Simulation summary

When the (100) face of As5GaIn4 (I-4) (14.2 Å film) is calculated with PBEsol, the conduction band minimum below the vacuum level is 3.99 eV.

We ran HSE06 on a neutral S vacancy defect (Vac_S) (site 8 of 9) in a sheet of Mo3S9SeW2 (30-atom cell) (remark: doubtful) and found that its conduction band minimum below the vacuum level is 4.50 eV.

When the (010) face of Ge3S2Se3Sn2 (Cm) (5.9 Å film) is calculated with PBEsol, the conduction band minimum below the vacuum level is 4.12 eV.

When the (001) face of Al2O5V (Cmcm) (14.3 Å film) is calculated with HSE06 (remark: doubtful), the conduction band minimum below the vacuum level is 5.65 eV.